Computed values

With optB88-vdW//rev-vdW-DF2, we obtain for the elementary step CH3NC(CH3)(O)NCH3* → Me-amd* + O* on Ir(111) (Me-amd = N,N'-dimethylacetamidinate) (Me-amd: N,N'-dimethylacetamidinate) (remark: the same calculation in rev-vdW-DF2 missed its lab check) an intrinsic activation energy of the surface step, from the adsorbed reactant of 0.36 eV.

Calculations on the cleavage of one H atom from adsorbed CHOH to form COH* and H* on the Sc/Si termination of ScSi(010) (axes chosen so that c < a < b) with optB88-vdW//rev-vdW-DF2 (remark: the same calculation in rev-vdW-DF2 missed its lab check) yield an intrinsic activation energy of the surface step, from the adsorbed reactant of 0.96 eV.

With rev-vdW-DF2, we obtain for the surface reaction NH3_ads → NH2_ads + H_ads on Rh(111) with 7.9 × 10¹⁴ cm⁻² of preadsorbed NH (periodic surface cell of 1.01 square nanometres) (remark: this method missed its lab check on clean surfaces' barriers; the layer rearranges into a higher form than its reference, and a lower one may exist) an intrinsic activation energy of the surface step, from the adsorbed reactant of 1.23 eV, a reverse reaction barrier with respect to separately adsorbed products of 0.45 eV and a transition-state energy relative to the gas-phase reactant of 0.91 eV.

With optB88-vdW//rev-vdW-DF2, we obtain for the H-transfer step from adsorbed CH3NC(CH3)NCH2 to the Ru(10-11) surface, CH3NC(CH3)NCH2* → CH3NC(CH3)NCH* + H* (remark: the same calculation in rev-vdW-DF2 missed its lab check) an intrinsic activation energy of the surface step, from the adsorbed reactant of 0.27 eV and a transition-state energy relative to the gas-phase reactant of -3.41 eV.

With RPBE//rev-vdW-DF2, we obtain for the surface reaction Rh(CH2CHCH2)* → Rh(CH2CHCH)* + H* on the Si-terminated MnP-type RhSi(011) surface (axes b < a < c) (remark: the barrier may be too low, as DFT didn't follow the whole path) an intrinsic activation energy of the surface step, from the adsorbed reactant of 1.39 eV.

With rev-vdW-DF2, we obtain for the dissociation of adsorbed CHCHCHCCH into adsorbed CHCHCHC and CH on the Si-terminated CoSi2(111) surface (remark: this method missed its lab check; the surface itself rearranges) an intrinsic activation energy of the surface step, from the adsorbed reactant of 2.08 eV.

With rev-vdW-DF2, we obtain for the reaction SiCl2CH3* → CH3* + SiCl2* on Si-terminated NbSi2(10-12) (remark: this method missed its lab check) an intrinsic activation energy of the surface step, from the adsorbed reactant of 0.95 eV.

With rev-vdW-DF2, we obtain for bond cleavage in adsorbed HCHO yielding HCO* + H* on the Mo/Si termination of tetragonal MoSi2(110) (remark: this method missed its lab check) an intrinsic activation energy of the surface step, from the adsorbed reactant of 0.56 eV and a transition-state energy relative to the gas-phase reactant of -1.38 eV.